First-principles data

- RuPd₅ (space group C2/m, monoclinic), +1.6% uniaxial strain parallel to [100]: DFT (LDA) mean density of states in a window of roughly ±0.2 eV centred on EF 1.664 states/eV per atom
- Cu₃In₂ (space group Cmce, orthorhombic): DFT-PBEsol mean density of states in a window of roughly ±0.2 eV centred on EF 0.322 states/eV per atom, structural energy difference relative to the P-3m1 form 6.28 meV/atom
- TaNbRu₂Cu₄ (space group Pmm2, orthorhombic): DFT-PBEsol mean density of states in a window of roughly ±0.2 eV centred on EF 0.669 states/eV per atom
- MnCo2In3 (space group P4/mmm): hybrid DFT (HSE06) mean density of states in a window of roughly ±0.2 eV centred on EF 0.428 states/eV per atom, spin polarization near EF -60.67 %, highest spin moment of any atom 3.959 Bohr magnetons
- Ti₂BAs (space group Cmcm, orthorhombic): DFT (r2SCAN) mean density of states in a window of roughly ±0.2 eV centred on EF 0.430 states/eV per atom
- Sr₂PdLi (space group P4/mmm, tetragonal): DFT-PBEsol mean density of states in a window of roughly ±0.2 eV centred on EF 0.716 states/eV per atom, average band velocity magnitude at EF 4.553 10⁵ m/s
- Ta4InGa (space group C2/m), +2% biaxial strain in the (001) plane, other dimensions held: DFT (r2SCAN) mean density of states in a window of roughly ±0.2 eV centred on EF 0.831 states/eV per atom, strain-induced change in total energy 15.58 meV/atom, mean in-plane stress σ∥ (positive = tensile) 6.546 GPa
- Pd₂Se₃ (space group R-3m, rhombohedral), at 1 GPa: DFT (LDA) mean density of states in a window of roughly ±0.2 eV centred on EF 0.533 states/eV per atom
- TaPbSe₂ (space group P6₃/mmc, hexagonal): DFT-PBEsol mean density of states in a window of roughly ±0.2 eV centred on EF 0.424 states/eV per atom, Voigt–Reuss–Hill shear modulus 24.07 GPa, aggregate Young's modulus Y (VRH) 64.55 GPa, elastic stiffness coefficient c11 136.6 GPa, elastic stiffness coefficient c12 43.89 GPa, elastic stiffness coefficient c13 21.54 GPa
- Al₄GaN₄As (space group I-4m2, tetragonal), +1.5% uniaxial strain parallel to [001]: DFT (r2SCAN) mean density of states in a window of roughly ±0.2 eV centred on EF 0.103 states/eV per atom, strain-induced change in total energy 1.227 meV/atom, uniaxial stress (+ tensile, − compressive) 2.092 GPa
- RhCu₇ (space group P-6m2, hexagonal): DFT (r2SCAN) mean density of states in a window of roughly ±0.2 eV centred on EF 0.375 states/eV per atom
- In2AgAu3Sn3 (space group P3m1): vdW-DF-C09 (remark: doubtful) mean density of states in a window of roughly ±0.2 eV centred on EF 0.302 states/eV per atom
- CrPd3Au (space group C2/c), no spin: r²SCAN-L mean density of states in a window of roughly ±0.2 eV centred on EF 1.071 states/eV per atom
- Cu₅S₄Te (space group I-4, tetragonal): DFT (LDA) mean density of states in a window of roughly ±0.2 eV centred on EF 0.733 states/eV per atom
- TaCu5 (space group P-62m), +2% uniaxial strain along [0001]: TM mean density of states in a window of roughly ±0.2 eV centred on EF 0.408 states/eV per atom
- Ti2Ge (space group I4/mcm): DFT-PBEsol mean density of states in a window of roughly ±0.2 eV centred on EF 0.525 states/eV per atom
- Ti2Co3Al (space group P4/mmm): HSE12s (remark: doubtful) mean density of states in a window of roughly ±0.2 eV centred on EF 0.378 states/eV per atom, spin polarization near EF 35.72 %, highest spin moment of any atom 1.777 Bohr magnetons
- CoAu₅Ga₂Bi₂ (space group P3m1, trigonal): DFT (r2SCAN) mean density of states in a window of roughly ±0.2 eV centred on EF 0.411 states/eV per atom
- hexagonal ZrO, ε_biax = +1.5% in the (0001) plane, all other strains zero: BLYP mean density of states in a window of roughly ±0.2 eV centred on EF 0.080 states/eV per atom, strain-induced change in total energy 7.463 meV/atom, mean in-plane stress σ∥ (positive = tensile) 5.613 GPa
- CaCd (space group Pnma, orthorhombic): DFT (r2SCAN) mean density of states in a window of roughly ±0.2 eV centred on EF 0.767 states/eV per atom, Voigt–Reuss–Hill shear modulus 13.96 GPa, aggregate Young's modulus Y (VRH) 36.52 GPa, Hill-averaged Poisson ratio 0.308, longitudinal acoustic velocity (polycrystalline average) 3.441 km/s, isotropic aggregate VS 1.813 km/s
- Fe₅Si (space group P-62m, hexagonal), (0001) plane strained biaxially by -0.5%: BLYP mean density of states in a window of roughly ±0.2 eV centred on EF 1.127 states/eV per atom, spin polarization near EF -46.59 %, highest spin moment of any atom 2.364 Bohr magnetons
- 3R-NbS₂, +2% uniaxial strain parallel to [11-20]: r²SCAN+D3(BJ) (remark: doubtful: the average over energy may be far from the value at the Fermi level itself, and can even change the other way) mean density of states in a window of roughly ±0.2 eV centred on EF 0.923 states/eV per atom
- Ni₂Cu₂Sn₃ (space group Amm2, orthorhombic): DFT-PBEsol mean density of states in a window of roughly ±0.2 eV centred on EF 0.473 states/eV per atom, Voigt–Reuss–Hill shear modulus 36.01 GPa, aggregate Young's modulus Y (VRH) 96.59 GPa, Hill-averaged Poisson ratio 0.341, longitudinal acoustic velocity (polycrystalline average) 4.165 km/s, isotropic aggregate VS 2.045 km/s
- TiNb₅NiPt (space group Pmm2, orthorhombic), (100) plane strained biaxially by -1.5%: DFT (r2SCAN) mean density of states in a window of roughly ±0.2 eV centred on EF 0.745 states/eV per atom, strain-induced change in total energy 9.916 meV/atom, mean in-plane stress σ∥ (positive = tensile) -6.577 GPa